Calculated properties

Compound; Space group; Method; n(0); High-frequency dielectric constant ε∞; Refractive index n (λ = 589 nm); Zero-frequency electronic birefringence Δn(0); Optical anisotropy Δn (589 nm); Threshold energy for direct absorption of 1 per micrometer [eV]
KCoMoS3; No. 11; r2SCAN shifted to the HSE06 gap; 2.76; 7.62; 3.58; 0.731; 1.786; 1.65
FrAuS2; No. 63; r2SCAN+rVV10 shifted to the HSE06 gap; 2.14; 4.60; 2.33; 0.726; 0.984; 2.72